Y-Sc-In compound Y2ScIn2 (No. 127) | r²SCAN | nearest neighbours (In–In) 2.88 Å | nearest neighbours (Sc–In) 3.09 Å | nearest neighbours (Y–In) 3.11 Å
Mn6RhPt (P4/mmm) | r²SCAN | nearest neighbours (Mn–Mn) 2.70 Å | nearest neighbours (Mn–Rh) 2.70 Å | nearest neighbours (Mn–Pt) 2.72 Å
lead manganese tin oxide (PbMn2SnO6) (No. 146) | r2SCAN+U | nearest neighbours (Mn–O) 1.90 Å | nearest neighbours (Sn–O) 2.07 Å | nearest neighbours (Pb–O) 2.43 Å
Cs8PaO6 (R-3) | r2SCAN+rVV10 | nearest neighbours (Pa–O) 2.22 Å | nearest neighbours (Cs–O) 2.74 Å
C6H10Cl2N2 (No. 15) | r2SCAN+rVV10 | nearest neighbours (H–N) 1.05 Å | nearest neighbours (C–H) 1.08 Å | nearest neighbours (C–C) 1.39 Å | nearest neighbours (H–Cl) 2.06 Å
samarium copper tungsten oxide (SmCuW2O8) (No. 2) | r²SCAN | nearest neighbours (W–O) 1.75 Å | nearest neighbours (Cu–O) 1.86 Å | nearest neighbours (Sm–O) 2.36 Å
Pd14PtCu (Amm2) | r²SCAN | nearest neighbours (Pd–Cu) 2.73 Å | nearest neighbours (Pd–Pd) 2.73 Å | nearest neighbours (Pd–Pt) 2.74 Å
actinium manganese chromium oxide (AcMn3Cr4O12) (No. 204) | r2SCAN+U | nearest neighbours (Mn–O) 1.93 Å | nearest neighbours (Cr–O) 1.99 Å | nearest neighbours (Ac–O) 2.68 Å
sodium lead technetium oxide (Na3Pb2TcO6) (No. 12) | r²SCAN | nearest neighbours (Tc–O) 2.00 Å | nearest neighbours (Na–O) 2.34 Å | nearest neighbours (Pb–O) 2.44 Å
cesium sodium lithium telluride (Cs2NaLiTe2) (No. 72) | r2SCAN+rVV10 | nearest neighbours (Li–Te) 2.93 Å | nearest neighbours (Na–Te) 3.10 Å | nearest neighbours (Cs–Te) 3.79 Å
lithium thallium zirconium chloride (LiTlZrCl6) (No. 163) | r2SCAN+rVV10 | nearest neighbours (Zr–Cl) 2.48 Å | nearest neighbours (Li–Cl) 2.54 Å | nearest neighbours (Tl–Cl) 3.14 Å
W3MoTe6Se2 (No. 187) | r2SCAN+rVV10 | nearest neighbours (Mo–Se) 2.57 Å | nearest neighbours (W–Te) 2.71 Å
ordered Sr1.5Ca0.5Zn (No. 99) | r²SCAN | nearest neighbours (Ca–Zn) 3.20 Å | nearest neighbours (Sr–Zn) 3.33 Å
MnIrPtGa (I-4m2) | r²SCAN | nearest neighbours (Ir–Ga) 2.67 Å | nearest neighbours (Mn–Ir) 2.67 Å | nearest neighbours (Mn–Pt) 2.67 Å
KTi5Se8 (C2/m) | r²SCAN | nearest neighbours (Ti–Se) 2.51 Å | nearest neighbours (K–Se) 3.48 Å
MgCo3MnO8 (C2) | r2SCAN+U | nearest neighbours (Co–O) 1.85 Å | nearest neighbours (Mn–O) 1.88 Å | nearest neighbours (Mg–O) 2.08 Å
Sr3Os2O10 (C2/m) | r²SCAN | nearest neighbours (Os–O) 1.80 Å | nearest neighbours (Sr–O) 2.47 Å
Ti7VN8 (Fm-3m) | r²SCAN | nearest neighbours (Ti–N) 2.10 Å | nearest neighbours (V–N) 2.12 Å
cesium potassium lutetium chloride (Cs2KLuCl6) (No. 225) | r2SCAN+rVV10 | nearest neighbours (Lu–Cl) 2.56 Å | nearest neighbours (K–Cl) 2.92 Å | nearest neighbours (Cs–Cl) 3.88 Å
Mg-Pd compound MgPd2 (No. 12) | r²SCAN | nearest neighbours (Mg–Pd) 2.68 Å | nearest neighbours (Pd–Pd) 2.73 Å
Ta3VW (C2/m) | r²SCAN | nearest neighbours (V–V) 2.68 Å | nearest neighbours (Ta–W) 2.71 Å
Ac2In(SH)S4 (Cmc21) | r²SCAN | nearest neighbours (H–S) 1.35 Å | nearest neighbours (In–S) 2.51 Å | nearest neighbours (Ac–S) 2.99 Å
europium gallium phosphide (Eu3Ga2P4) (No. 15) | r²SCAN | nearest neighbours (Ga–P) 2.37 Å | nearest neighbours (Eu–P) 2.90 Å
Ba-Rh-Au compound Ba8RhAu3 (No. 21) | r²SCAN | nearest neighbours (Ba–Rh) 3.05 Å | nearest neighbours (Ba–Au) 3.26 Å
InTcI6 (C2/m) | r2SCAN+rVV10 | nearest neighbours (Tc–I) 2.75 Å | nearest neighbours (In–I) 2.93 Å
C14H28N2O6 (P-1) | r2SCAN+rVV10 | nearest neighbours (H–N) 1.06 Å | nearest neighbours (C–H) 1.09 Å | nearest neighbours (C–O) 1.26 Å
ordered In2.5Ga0.5S4 (No. 82) | r²SCAN | nearest neighbours (Ga–S) 2.32 Å | nearest neighbours (In–S) 2.48 Å
LaPmO2Br2 (No. 99) | r2SCAN+rVV10 | nearest neighbours (Pm–O) 2.34 Å | nearest neighbours (La–O) 2.38 Å | nearest neighbours (Pm–Br) 3.25 Å | nearest neighbours (La–Br) 3.26 Å
Fe-Zn-Al compound Fe4ZnAl (No. 63) | r²SCAN | nearest neighbours (Fe–Fe) 2.44 Å | nearest neighbours (Fe–Al) 2.50 Å | nearest neighbours (Fe–Zn) 2.53 Å
copper nickel tin oxide (CuNiSnO4) (No. 74) | r2SCAN+U | nearest neighbours (Cu–O) 1.97 Å | nearest neighbours (Sn–O) 2.04 Å | nearest neighbours (Ni–O) 2.07 Å
NpNi4Hg (F-43m) | r²SCAN | nearest neighbours (Ni–Ni) 2.46 Å | nearest neighbours (Ni–Hg) 2.90 Å | nearest neighbours (Np–Ni) 2.90 Å
calcium ruthenium phosphide (CaRu6P4) (No. 187) | r²SCAN | nearest neighbours (Ru–P) 2.34 Å | nearest neighbours (Ca–P) 2.91 Å